Simulation summary

Calculations on Li2OsVO6 [R3, rhombohedral] with r2SCAN yield a density of 6.14 g cm⁻³, a decomposition energy (negative if stable) of 68 meV per atom and a cohesion energy of 5.27 eV per atom.
Calculations on Ca3As4 [Ibam, orthorhombic] with G0W0 from r2SCAN yield a minimum over k of E_c(k) − E_v(k) in r2SCAN-based G0W0 of 0.83 eV and a minimum direct gap minus fundamental gap from G0W0 on top of r2SCAN of 0.13 eV.